Calculated properties

RPBE-D3//r²SCAN+rVV10 gives SiMe3Cl adsorbed on amorphous SiO2 with 4.1 Si-CH3 per nm² (molecular adsorption, coverage 0.69 nm⁻²) (remark: not checked against measurements; one small patch, and a learned potential made the glass) an adsorption energy (negative if bound) of -0.50 eV. HSE06-D3//r²SCAN+rVV10 predicts that NH3 adsorbed on GaAs(100)-(2×2), ending in As-S pairs (molecular adsorption, coverage 0.78 nm⁻²) (remark: not checked against measurements) has an adsorption energy (negative if bound) of -0.52 eV. rev-vdW-DF2//r²SCAN+rVV10 gives hydroxylated monoclinic HfO2(-111) (2.3 terminal OH and 2.3 bridging OH per nm²) with adsorbed HfF4 (molecular adsorption, coverage 0.76 nm⁻²) (remark: not checked against measurements) an adsorption energy (negative if bound) of -2.94 eV. ωB97M-V//r²SCAN+rVV10 gives SiH2Cl2 on fluorinated m-ZrO2(-111), surface F density 18.0 × 10¹⁴ cm⁻² (molecular adsorption, coverage 0.75 nm⁻²) (remark: not checked against measurements; the surface is metastable, as it has a lower form) an adsorption energy (negative if bound) of -0.49 eV. ωB97M-V//r²SCAN+rVV10 predicts that N2O adsorbed on the clean β-Ga2O3(010) surface (molecular adsorption, coverage 0.73 nm⁻²) (remark: the surface is metastable, as it has a lower form) has an adsorption energy (negative if bound) of -0.62 eV. RPBE//rev-vdW-DF2 predicts that MoH2Cp2 adsorbed on Mo(110) precovered with 6.8 O per nm² (surface cell area 1.75 nm²) (remark: the same calculation in rev-vdW-DF2 missed its lab check on clean surfaces) has an adsorption energy E_ads (negative = bound) of -0.73 eV. r²SCAN+rVV10 predicts that CH4 on the clean rutile TiO2(110) surface (molecular adsorption, coverage 0.87 nm⁻²) (remark: depends on the slab's thickness) has an adsorption energy (negative if bound) of -0.30 eV. r²SCAN+rVV10//rev-vdW-DF2 gives H2 adsorbed on Ru(0001) precovered with 0.6 cymene per nm² (1.59 nm² cell, cymene: p-cymene) (remark: the same calculation in rev-vdW-DF2 missed its lab check on clean surfaces) an adsorption energy E_ads (negative = bound) of -0.64 eV. rev-vdW-DF2 gives the HCOOH adsorbate on Cu(111) (remark: this method missed its lab check) an adsorption energy E_ads (negative = bound) of -0.42 eV and a formation energy relative to H2O(g), CH4(g) and H2(g) of 1.54 eV. r²SCAN+rVV10 predicts that Ti(OMe)4 adsorbed on bare cubic TaN(100), distorted (coverage 0.65 per nm², intact) (remark: this method missed its lab check; the thin slab distorts; counts from the monomer, though the vapour can be largely dimers; the surface is metastable, as it has a lower form) has an adsorption energy (negative if bound) of -5.31 eV. RPBE-D3//r²SCAN+rVV10 gives SiPh(OMe)3 adsorbed on Si(100)-(2×1), with one H on each dimer atom (molecular adsorption, coverage 0.42 nm⁻²) (remark: not checked against measurements) an adsorption energy (negative if bound) of -0.51 eV. RPA+rSE@PBEsol//r²SCAN+rVV10 gives HF adsorbed at the a-Al2O3 surface with an F density of 7.2 per nm² (molecular adsorption, coverage 0.90 nm⁻²) (remark: not checked against measurements; one small patch, and a learned potential made the glass; the surface is metastable, as it has a lower form; at best metastable, as a reacted form is lower in r2SCAN+rVV10; a bond of the surface opens) an adsorption energy (negative if bound) of -0.91 eV. rev-vdW-DF2//r²SCAN+rVV10 predicts that ZrCl4 on suspended monolayer hexagonal BN (molecular adsorption, coverage 0.74 nm⁻²) (remark: not checked against measurements) has an adsorption energy (negative if bound) of -0.38 eV. rev-vdW-DF2 gives CH3CHCHN(CH3)CH3* on Ni/Si-terminated NiSi(111) (remark: this method missed its lab check) an adsorption energy E_ads (negative = bound) of -2.04 eV and a formation energy relative to CH4(g), NH3(g) and H2(g) of 2.95 eV. r²SCAN+rVV10//rev-vdW-DF2 predicts that SiCl3I adsorbed on Si-terminated TaSi2(10-12) (remark: the same calculation in rev-vdW-DF2 missed its lab check) has an adsorption energy E_ads (negative = bound) of -0.50 eV and a formation energy with HCl(g), SiH4(g), HI(g) and H2(g) as reference species of -3.64 eV. HSE06-D3//r²SCAN+rVV10 gives SiH3(NMe2) adsorbed on Si0.5Ge0.5(100)-(2×1), with one Cl on each dimer atom (coverage 0.82 per nm², intact) (remark: not checked against measurements; one random arrangement of the alloy) an adsorption energy (negative if bound) of -0.36 eV.